DD-r2SCANH run on rhombohedral InGa4P2As3 (space group R3m), at 1 GPa finished: calculated electronic band gap = 1.55 eV